Task: estimate the HSE06 result for UCo4Sn (space group #216) (uniaxial strain ∥ [111]: +1.5%).
Answer: calculated band gap 0.00 eV